First-principles data

Formula, Symmetry, Functional, Result
Ru3Al2Sn, P-3m1, MACE-MPA-0 (machine-learned potential), polycrystalline shear modulus in the Voigt-Reuss-Hill approximation 106.1 GPa; modulus of elasticity (Hill average) 268.7 GPa; elastic stiffness constant C11 331.8 GPa; elastic stiffness constant C12 117.8 GPa; elastic stiffness constant C13 127.9 GPa; elastic stiffness constant C33 310.9 GPa
Ca₂Os₂Ge₂C, C2/m, PET-OMat-S (machine-learned potential), polycrystalline shear modulus in the Voigt-Reuss-Hill approximation 50.98 GPa; modulus of elasticity (Hill average) 128.8 GPa; Hill-averaged Poisson ratio 0.264; vL (polycrystal) 4.470 km s⁻¹; vt (polycrystal) 2.533 km s⁻¹; Debye temperature (elastic) 317.4 K